First-principles data

Calculations on the gas-phase reaction BiH2Et → BiH + C2H6 with transition-state theory on CCSD(T)//PBE0-D3(BJ) (remark: not checked against measurements; a structure keeps a stray imaginary mode; the products need a change of spin) yield a log10 k_uni (s⁻¹) in the high-pressure limit at 200 °C of -2.7, a log10 k_uni (s⁻¹) in the high-pressure limit at 300 °C of 0.1 and a log10 k_uni (s⁻¹) in the high-pressure limit at 400 °C of 2.1.
With r2SCAN, we obtain for an Na atom dissolved interstitially in amorphous MgSiO3 (defect charge +1, EF at mid-gap, mean over cells (lowest-energy site in each)) (remark: not checked against measurements; a learned potential made the glass; the glass settled further in some cells) a solution energy with respect to elemental bulk Na of -2.31 eV and a solution energy (atomic Na reference) of -3.39 eV.
Calculations on RuO adsorbed on Ru(0001) precovered with 5.9 N per nm² (1.02 nm² cell) with r2SCAN+rVV10//rev-vdW-DF2 (remark: the same calculation in rev-vdW-DF2 missed its lab check on clean surfaces) yield a formation energy relative to Ru(s), H2O(g) and H2(g) of 1.52 eV and a change in adsorption energy relative to the clean surface (positive = weaker binding) of 0.22 eV.
With r2SCAN+rVV10 on rescaled r2SCAN geometries, we obtain for the V_Al–I complex in Al3Sc in Pm-3m, no. 221 (I adjacent to 4 Sc and 8 Al, including the cost of creating the vacancy, HI as I source with H2 as by-product, elemental reservoir for the removed Al) (remark: not checked against measurements) an E_sol (no ZPE) of 2.92 eV and a heat of solution with the ZPE correction calculated in r2SCAN of 2.93 eV.
With HISS, we obtain for interstitial H in amorphous In-Ga-Zn oxide (In:Ga:Zn = 1:3:6) (154-atom sample no. 4, Fermi level at the conduction band minimum, against ½H2) (remark: a learned potential made the glass; the activation energy is too high, to judge by measurements) an E_f + Em (lowest formation energy, long-range migration barrier), q = +1 of 0.78 eV.
With rev-vdW-DF2, we obtain for the band of the bend of OH bonded to Si (mixed with the Si-O stretch of OH bonded to Si; the lower in wavenumber of 2 such; one mode per cell) at the reacting site after the step Hf-O-H* + SiCl4 → Hf-O-SiCl3* + HCl (earlier: HfCl4 binds at O-H and loses Cl as HCl, then H2O replaces the grafted group's Cl with OH, releasing HCl (three times)) on α-cristobalite SiO2(101) surface with 4.9 single silanol groups per nm² (cell area 1.6 nm²) (remark: such values missed their lab check in r2SCAN+rVV10; the product may have lower forms) a band position (harmonic approximation) of 881 cm-1.
With ωB97M-V//ωB97X-D3(BJ), we obtain for gaseous SeO2F (name: fluorodioxoselenium) a ΔE_relax (anion, neutral geometry → anion geometry) of -0.40 eV.
Calculations on Cr_Ge in diamond-cubic Ge in Fd-3m, no. 227 (most stable configuration of each charge state) with HSE06 (remark: a doubtful electronic state) yield a CTL (-1/-2) referenced to the valence band edge, cell volume changed hydrostatically by -1.5% of 0.773 eV.
With r2SCAN+rVV10, we obtain for ZrO2 in the monoclinic P21/c structure, Si content 6.25% of cation sites, uncompensated oxygen-vacancy content 3.12% of oxygen sites (zero external stress, random alloy modelled by one Zr30Si2O62 SQS) (remark: not checked against measurements) a short lattice constant of the pseudocubic cell of 5.147 Å, a bpc (apc ≤ bpc ≤ cpc) of 5.169 Å and a longest pseudocubic axis of 5.355 Å.
With HSE06, we obtain for Ni migration by the interstitial mechanism in wurtzite GaN in P63mc (path: the lowest for long-range travel within one plane, charge +2) (remark: a rival form or path lies close; not checked against measurements) a ΔVm (> 0 if the migration barrier rises under compression) of 7.7 Å3.
Calculations on interstitial B in 4H-SiC in P63mc (4H polytype, charge +2, spin 1/2, about C3v symmetry, nucleus: B with 3 C at 1.66 to 1.67 Å and 3 Si at 2.15 Å, part of the defect and with the most spin) with HSE06 (remark: in a test radical the isotropic part was over 25% off the all-electron value) yield an isotropic ¹¹B hyperfine coupling constant of 249 MHz and a b(¹¹B) (A∥ = a + 2b) of 28.8 MHz.
With r2SCAN-D4/SMD//B3LYP-D4 with no outer waters, we obtain for the aqueous conversion of [Au(HSO4)(OH)(H2O)2]⁺ (square planar, singlet, ligand bound by 1 sulfuryl O, protonated at sulfuryl O) to [Au(SO4)(H2O)2]⁺ (square planar, singlet, ligand bound by 2 sulfuryl O) (balanced by liquid water; ligand, in any protonation state: sulfate) (remark: not checked against measurements) a standard free energy change ΔG° at 25 °C of 11.1 kJ/mol.
Calculations on the gas-phase dissociation BMe3(NCMe)⁺ → BMe3⁺ + MeCN (NCMe: acetonitrile) with ωB97M-V//ωB97X-D3(BJ) (remark: not checked against measurements) yield a ΔE_diss(0 K) of 1.75 eV.
Calculations on the dissociation step *CH2CCCHCHCHCC → *CH2CCCHCHCH + *C2 on the (110) facet of IrAl terminated by both Al and Ir with rev-vdW-DF2 (remark: not checked against measurements) yield an energy of reaction with all species adsorbed separately of 0.19 eV.
Calculations on Fe substituting for Cu at the unstable stacking fault for 1/6[11-2] slip on (111) in Cu in Fm-3m, no. 225 with PBEsol on r2SCAN geometries (remark: not checked against measurements) yield a ΔE_seg (site adjacent to the fault plane, nearest position, negative = segregation favored) of 0.026 eV.
Calculations on a C atom (bonded to H, 2 C and Ru; one of 4 alike) of intact adsorbed RuCp2 on clean C54 TiSi2(001) surface (adsorbate coverage of 0.64 per nm²) with r2SCAN ΔSCF on r2SCAN+rVV10 geometries (remark: its lab check passed, but had no case like this; the thin slab distorts; the surface is metastable, as it has a lower form; partly dissociated, with a bond stretched by over 18%) yield a C 1s core-level binding energy relative to EF (calibrated against one experimental peak) of 284.87 eV.
Calculations on an O atom (bonded to 2 In and 1 Zn at 1.93 to 2.08 Å) in amorphous In-Ga-Zn-O (In:Ga:Zn = 10:1:1) (quenched structure 1, no defects) with r2SCAN (remark: such values missed their lab check; a learned potential made the glass) yield a ¹⁷O NMR quadrupolar coupling parameter C_Q of 4.87 MHz and an asymmetry parameter of the nuclear quadrupole interaction of 0.43.
With HISS, we obtain for a single Cl-for-O substitution in amorphous-phase InGaZnO4 (on a host O site, original nearest neighbours Ga (1.89 Å), Ga (1.89 Å) and In (2.20 Å)) (remark: a learned potential made the glass; not checked against measurements; one site in one model) an O-vacancy filling reaction energy vs. ½Cl2 (q_empty = 0, q_filled = +1, EF at CBM, favorable below zero) of -1.61 eV and an O-vacancy filling reaction energy vs. ½Cl2 (q_empty = +2, q_filled = +1, EF at CBM, favorable below zero) of -1.52 eV.
Calculations on Zn_i in wurtzite AlN (charge state +2, free-carrier scattering neglected, defect concentration 1 × 10²⁰ cm⁻³, directionally averaged) with HSE06 (partly with r2SCAN force constants) + T-matrix and Boltzmann transport (remark: the same calculation in r2SCAN missed its lab check on dopants that give free carriers; the defect's scattering is probably a little low) yield a phonon thermal conductivity at 200 K of 169 W/(m K), a phonon thermal conductivity at 400 K of 97.0 W/(m K) and a phonon thermal conductivity at 600 K of 71.5 W/(m K).
With scalar-relativistic PBE0, we obtain for a free pair of neutral aluminum and mercury atoms (lowest-lying state found, measured from the free-atom dissociation limit) (remark: not checked against measurements) an interaction energy at a separation of 2 Å of 1.768 eV, an interaction energy at a separation of 2.2 Å of 0.466 eV, an interaction energy at a separation of 2.4 Å of -0.087 eV and an interaction energy at a separation of 2.6 Å of -0.284 eV.
With r2SCAN + harmonic transition-state theory, we obtain for an O vacancy near the interface of amorphous Al2O3 on amorphous InGaZn4O7 (6.4 Å into the amorphous InGaZn4O7 from interface 1, total charge +2, reaction: H in the O vacancy + H on a nearby anion → the vacancy + H2) (remark: one path at one site in one model; a doubtful saddle; no saddle lies above both ends; only H's modes are counted; no tunnelling; not checked against measurements) a H/D KIE for the forward step at 125 °C of 1.4 and a H/D KIE for the forward step at 400 °C of 1.0.
Calculations on the reaction Ru(EtCp)2 → C14H17Ru* + H* (by C-H scission, and then H2O leaves to the gas; Ru(EtCp)2 = bis(ethylcyclopentadienyl)ruthenium) at a full inhibitor layer of bis(dimethylamino)dimethylsilane (bound by SiMe2(NMe2)2 + H* → SiC4H12N* + C2H7N; 1.4 per nm²), less one molecule per cell, on Cu2O(100) with 5.6 bridging OH per nm² (a model of copper's native oxide) (1.43 nm² cell, gas at 10 Pa) with transition-state theory on HSE06-D3(BJ)//r2SCAN+rVV10 (remark: not checked against measurements; with estimated vibrations) yield an Arrhenius activation energy at 250 °C, relative to the adsorbed state of 1.65 eV, a decadic logarithm of the rate coefficient in s⁻¹ for reaction out of the adsorbed state at 250 °C of -2.3, a decadic logarithm of the reverse reaction rate constant, k in s⁻¹, at 250 °C of 10.8 and a decadic logarithm of the reaction probability per incident molecule at 250 °C of -7.8.
With r2SCAN, we obtain for the V_Zn-H_i complex in wurtzite ZnO in P63mc, no. 186 (charge -1, Cs symmetry, local vibrational mode: the 2nd highest of 5 found about its light atoms, a bend or wag of H across its bond to O) (remark: further local modes may be missing) a H→D isotope shift of the defect's harmonic vibrational frequency of -222.8 cm-1, a harmonic H/D frequency ratio with the defect's H replaced by D of 1.341 and a ¹⁶O → ¹⁸O isotope shift of the harmonic frequency for an O atom 0.98 Å from the defect H atom of -3.1 cm-1.
With scalar-relativistic Hartree-Fock, we obtain for a free pair of neutral carbon and tin atoms (CM-frame energies, classical scattering off the repulsive wall of the lowest electronic state found) (remark: not checked against measurements) a diffusion cross section at 100 eV of 2.79 Å², a diffusion cross section at 300 eV of 1.58 Å², a diffusion cross section at 1000 eV of 0.761 Å² and a diffusion cross section at 3000 eV of 0.331 Å².
Calculations on disorder due to antisite defects in Pd2Si in P-62m, no. 189 (S_LRO = 0.50, versus 1 for the ordered crystal and 0 for random site occupancy, static ions, orientational average) with LDA + Kubo-Greenwood on PBEsol geometries (remark: not checked against measurements; part may come from the host's own distortion; the lattice partly rebuilt itself on relaxing; a cell changed shape, which a film might not allow) yield a residual resistivity ρ0 of 147 μΩ cm.
Calculations on the reaction N-H* + MoCl5 → N-MoCl4* + HCl (first ligand exchange) on β-Si3N4(0001) bearing 6.0 NH2 groups and 6.0 NH groups per nm² (1.50 nm² surface cell) with HSE06-D3(BJ)//r2SCAN+rVV10 with a ωB97M-V cluster correction (remark: r2SCAN+rVV10 missed its lab check on barriers; a lower path may exist; includes a rearrangement after desorption) yield an energetic span δE, max(Ej − Ei) with state j after state i, desorption included of 0.39 eV.
Calculations on the gas-phase dissociative electron attachment e⁻ + InMe2(OH) → InMe2 + OH⁻ with r2SCAN-D4//ωB97X-D3(BJ) (remark: not checked against measurements) yield a 0 K thermochemical limit for the reaction of 2.24 eV.
Calculations on the gas-phase ligand exchange SiH2Cl2 + Al(N(CH3)2)3 → SiHCl2N(CH3)2 + AlH(N(CH3)2)2 with PBE0-D3(BJ)//ωB97X-D3(BJ) (remark: not checked against measurements; a lower saddle may exist) yield a H(TS) − ΣH(isolated starting reactants) at 298 K for step 1 of 2 on the singlet path of -17.0 kJ/mol.
With r2SCAN, we obtain for wurtzite Al0.75Sc0.25N alloyed with Ga at 8.33% of the cation sites (zero external stress, random alloy modelled by one Al32Sc12Ga4N48 SQS) (remark: the same calculation in r2SCAN+rVV10 missed its lab check) a high-frequency dielectric constant perpendicular to the c axis of 4.86 and a high-frequency relative permittivity ε∞ along c of 5.07.
Calculations on an O atom (bonded to 4 In at 2.10 to 2.38 Å) in amorphous In2O3 (a-In2O3) (quenched structure 4, no defects) with LAK on r2SCAN geometries (remark: such values missed their lab check; a learned potential made the glass) yield a ¹⁷O NMR quadrupolar coupling parameter C_Q of -1.32 MHz.
With r2SCAN, we obtain for interstitial Ir in monoclinic HfO2 in P21/c (in its lowest form at each charge) (remark: not checked against measurements) a trap level Et − Ev (−1/+1) of 3.40 eV, a ∂(ε(+1/-1) − E_VBM)/∂P of -3 meV/GPa and a pressure coefficient of the (+1/-1) transition level relative to the conduction band, as depth below the CBM of 8 meV/GPa.
With RPBE//rev-vdW-DF2, we obtain for H2 adsorbed on (110)-oriented Mo precovered with ethylbenzene at 1.1 × 10¹⁴ molecules/cm² (1.75 nm² cell, PhEt: ethylbenzene) (remark: the same calculation in rev-vdW-DF2 missed its lab check on clean surfaces; it may split as it lands; the clean surface's cell may differ in width) a change in adsorption energy relative to the clean surface (positive = weaker binding) of 0.01 eV.